Computed values

At the TPSS level, Mg2Sc2Ti (I4/mmm) (remark: doubtful: it includes the strain energy of another functional's geometry) shows a formation energy of -0.01 eV/atom.
At the DFT (r2SCAN) level, ordered MgPbS0.5Se1.5 (P3m1, trigonal) shows a formation energy of -0.96 eV/atom.
According to hybrid DFT (HSE06), Ga2 O4 Ta1 (Imma, orthorhombic) (remark: doubtful: it includes the strain energy of another functional's geometry) has a formation energy of -1.71 eV/atom.
According to DFT (r2SCAN), GeV2C2Sn (I-4m2) has a formation energy of 0.54 eV/atom.
According to hybrid DFT (HSE06), Bi1 Pd8 Si2 (C2/m, monoclinic) (remark: doubtful: it includes the strain energy of another functional's geometry) has a formation energy of -0.68 eV/atom.
According to DFT (LDA), CdSn2O2I2 (C2/m) has a formation energy of -1.37 eV/atom.
According to MACE-MPA-0 (machine-learned potential), Co5 Cr1 Ti6 (Cmmm, orthorhombic) has a formation energy of -0.34 eV/atom.
According to DFT (r2SCAN), C2 Mn2 Y1 (I4/mmm, tetragonal) (remark: doubtful: it relaxed to a cell whose proportions differ from the given one's by over 8%) has a formation energy of -0.22 eV/atom.
At the DFT (r2SCAN) level, Pt2NiSi2 (P3m1) shows a formation energy of -0.32 eV/atom.
According to DFT (r2SCAN), Ni2AuAgIn4 (P2/m) has a formation energy of -0.13 eV/atom.
At the SCAN level, B2 Bi1 O7 Pb1 Sb1 (R3, rhombohedral) (remark: doubtful: it includes the strain energy of another functional's geometry) shows a formation energy of -1.84 eV/atom.
According to r2SCAN+rVV10, FeCoB2 (Imma) (remark: doubtful: it includes the strain energy of another functional's geometry) has a formation energy of -0.26 eV/atom.
According to r2SCAN+rVV10, γ-C2S (Pnma, orthorhombic) (remark: doubtful: it includes the strain energy of another functional's geometry) has a formation energy of -3.40 eV/atom. Experiment gives it a formation enthalpy of -539 kcal/mol (γ, single crystal, 298 K).
According to optB88-vdW, Co1 O2 S2 Sr2 Zn1 (P3m1, trigonal) (remark: doubtful: it includes the strain energy of another functional's geometry) has a formation energy of -2.04 eV/atom.
According to hybrid DFT (HSE06), Ca2LaPt2PdPb3 (Amm2) has a formation energy of -0.86 eV/atom.
According to DFT-PBEsol, W2Ta3Ni (Cm) has a formation energy of 0.18 eV/atom.
At the r2SCAN-L level, Ge1 Ir1 La2 (P2_1/m, monoclinic) (remark: doubtful: it includes the strain energy of another functional's geometry) shows a formation energy of -0.84 eV/atom.
At the DFT-PBEsol level, Ca1 Co1 Ge1 (P4/nmm, tetragonal) shows a formation energy of -0.50 eV/atom.
According to DFT-PBEsol, Ag1 Te2 Tm1 (R-3m, rhombohedral) has a formation energy of -0.73 eV/atom.
At the BEEF-vdW level, Cd1 Ga4 P4 S1 (R3m, rhombohedral) (remark: doubtful: it includes the strain energy of another functional's geometry) shows a formation energy of -0.46 eV/atom.
According to MS-B86bl, Hf1 Si4 Ti2 W1 (Pmm2, orthorhombic) has a formation energy of -0.32 eV/atom.
According to PET-OMAD-S (machine-learned potential), ordered BeGe0.5Si0.5As2 (Ama2, orthorhombic) has a formation energy of -0.16 eV/atom.
According to PET-OMAD-S (machine-learned potential), a 2D slab of ordered GeS0.5Se1.5 has a formation energy of -0.18 eV/atom.
At the DFT (r2SCAN) level, MoNi3 (P63/mmc) shows a formation energy of 0.01 eV/atom.